Simulation summary

Within DFT-r2SCAN, the (111) surface of AgSn2 (space group Fm-3m) (15.7 Å film) (remark: doubtful) is found to have a density of states within about 0.2 eV of the Fermi energy of 0.541 states/eV per atom.